{"formula": "AgSn", "sg": "Pm-3m", "xc": "DFT-PBE", "remark": "doubtful: it includes the strain energy of another functional's geometry", "total energy with respect to the P3m1 structure [meV/atom]": 0.64}
{"formula": "zincblende SiGe", "xc": "revPBE", "remark": "doubtful: it includes the strain energy of another functional's geometry", "total energy with respect to the P3m1 structure [meV/atom]": -4.80}
{"formula": "wurtzite silicon carbide", "case": "B4-type starting model", "xc": "PET-OMat-S (machine-learned potential)", "total energy with respect to the P3m1 structure [meV/atom]": 4.97}
{"formula": "rhombohedral Y3ScO6", "sg": "R-3", "xc": "PW91", "remark": "doubtful: it includes the strain energy of another functional's geometry", "total energy with respect to the P3m1 structure [meV/atom]": -114.1}
{"formula": "cubic CoPd", "sg": "Pm-3m", "xc": "DFT-PBEsol", "remark": "doubtful: it includes the strain energy of another functional's geometry", "total energy with respect to the P3m1 structure [meV/atom]": 136.5}
{"formula": "tetragonal Al2PAs", "sg": "P-4m2", "xc": "MACE-MPA-0+D3(BJ) (machine-learned potential)", "total energy with respect to the P3m1 structure [meV/atom]": -4.57}
{"formula": "Pb2STe", "sg": "P4/mmm", "xc": "DFT-PBEsol", "total energy with respect to the P3m1 structure [meV/atom]": 14.50}
{"formula": "tetragonal Cd2SeTe", "sg": "P-4m2", "xc": "DFT (LDA)", "remark": "doubtful: it includes the strain energy of another functional's geometry", "total energy with respect to the P3m1 structure [meV/atom]": -6.79}